Computed values

According to CCSD(T)//PBE0-D3(BJ), the gas-phase reaction Ge(OEt)4 → Ge(OH)(OEt)3 + C2H4 (remark: not checked against measurements) has a single-step barrier height in enthalpy at 298 K of 258.2 kJ mol⁻¹.

According to ωB97M-V//ωB97X-D3(BJ), the gas-phase oxidative addition RhCp + CH3OH → RhH(CH3O)Cp (remark: this method missed its lab check on activation energies) has a singlet TS enthalpy relative to isolated reactants (T = 298 K) of 17.1 kJ mol⁻¹.

According to PBE0-D3(BJ)//ωB97X-D3(BJ), the gas-phase reaction Ti(N(CH3)2)4 + SiH(NH2)3 → TiH(N(CH3)2)3 + Si(NH2)3(N(CH3)2) (second reactant: a molecular model of a hydride on nitride; surface modeled: silicon nitride) (remark: not checked against measurements) has a singlet TS enthalpy relative to isolated reactants (T = 298 K) of 50.2 kJ mol⁻¹.

According to ωB97M-V//PBE0-D3(BJ), the gas-phase reaction Hf(OEt)4 + HF → HfF(OEt)3 + EtOH (remark: not checked against measurements; the reactants first form a complex; the barrier from the reactants' complex may be much higher) has a one-step activation enthalpy at 298 K relative to the separated reactants of -44.9 kJ mol⁻¹, a one-step free-energy barrier at T = 298 K and p = 1 bar, measured from the isolated reactants of 5 kJ mol⁻¹, a one-step free-energy barrier at T = 500 K and p = 1 bar, measured from the isolated reactants of 39 kJ mol⁻¹ and a one-step free-energy barrier at T = 700 K and p = 1 bar, measured from the isolated reactants of 74 kJ mol⁻¹.

According to r²SCAN-D4//PBE0-D3(BJ), the gas-phase reaction Ge(vinyl)Cl3 → GeHCl3 + C2H2 (remark: not checked against measurements) has a single-step barrier height in enthalpy at 298 K of 388.1 kJ mol⁻¹.

At the r²SCAN-D4//ωB97X-D3(BJ) level, the gas-phase reaction HfI4 + Si(OH)2(OSiH3)2 → Hf(OSi(OH)(OSiH3)2)I3 + HI (second reactant: a molecular model of a geminal silanol; surface modeled: silica) (remark: not checked against measurements; another of the model's groups binds in the highest saddle, which may lie too low) shows a singlet TS enthalpy relative to isolated reactants (T = 298 K) of -16.3 kJ mol⁻¹.

At the r²SCAN+rVV10//PBE0-D3(BJ) level, the gas-phase reaction CH3OH → HCHO + H2 (remark: the same calculation in ωB97M-V missed its lab check on main-group barriers) shows an activation enthalpy of an individual reaction step at 298 K of 350.9 kJ mol⁻¹.

According to PBE0-D3(BJ)//ωB97X-D3(BJ), vapor-phase SiH4 addition to MoO2Cl2 producing MoH(O)(SiH3O)Cl2 (remark: not checked against measurements) has a singlet TS enthalpy relative to isolated reactants (T = 298 K) of 75.3 kJ mol⁻¹.

According to r²SCAN-D4//PBE0-D3(BJ), the gas-phase reaction InEt3 + HF → InEt2F + C2H6 (remark: not checked against measurements; the reactants first form a complex; the barrier from the reactants' complex may be much higher) has a one-step activation enthalpy at 298 K relative to the separated reactants of -25.1 kJ mol⁻¹.

According to PBE0-D3(BJ)//ωB97X-D3(BJ) (ωB97X-V for some structures), the gas-phase reaction MoCl5 + cyclo[CH2SiH2CH2SiH2] → Mo(CH2SiH2CH2SiH2Cl)Cl4 (second reactant: a molecular model of a carbosilane ring of two Si; surface modeled: a low-k organosilicate) (remark: not checked against measurements) has a ΔH‡(298 K) relative to separated reactants on the doublet surface of 69.1 kJ mol⁻¹.

According to ωB97M(2)//PBE0-D3(BJ), the gas-phase reaction SeH(iPr) → SeH2 + propene (remark: not checked against measurements) has a single-step barrier height in enthalpy at 298 K of 252.0 kJ mol⁻¹.

At the CCSD(T)//ωB97X-D3(BJ) level, the gas-phase oxidative addition Ir(MeCp) + CH3OH → IrH(CH3O)(MeCp) (remark: the same calculation in ωB97M-V missed its lab check on activation energies; strong spin-orbit coupling is left out; its basis overbinds saddles with such heavy atoms, so the barrier is probably too low) shows a singlet TS enthalpy relative to isolated reactants (T = 298 K) of -85.8 kJ mol⁻¹.